With ωB97M-V//ωB97X-D3(BJ), we obtain for gaseous SiEt2Cl (name: chlorodiethylsilicon) (remark: not checked against measurements) a vertical ionization energy of 7.51 eV, an adiabatic ionization energy of 6.39 eV, a vertical electron affinity of 0.86 eV and an anion vertical detachment energy of 2.29 eV.
Calculations on Ti(OiPr)4 adsorbed on amorphous Si3N4 with 4.3 NH2 and 4.3 NH per nm² (coverage 0.43 per nm², intact) with ωB97M-V//r2SCAN+rVV10 (remark: not checked against measurements; partly dissociated, with a bond stretched by over 18%; one small patch, and a learned potential made the glass; the surface is metastable, as it has a lower form; a bond of the surface opens) yield an adsorption energy (negative if bound) of -1.84 eV.